First-principles data

[DFT-r2SCAN] ordered RbMg0.5Zn0.5F3 (P4/mmm): magnitude of the Mg quadrupole coupling constant = 0.629 MHz, highest NQR transition frequency for Mg = 0.189 MHz, electric field gradient V_zz at Zn = -0.31 ×10²¹ V/m², η of the EFG at Zn = 0.00, magnitude of the Zn quadrupole coupling constant = 0.924 MHz, highest NQR transition frequency for Zn = 0.277 MHz
[r2SCAN+rVV10] CSe2Ta2 (P-3m1): maximum ρλ over the transport axes = 554 ×10⁻¹⁶ Ω m²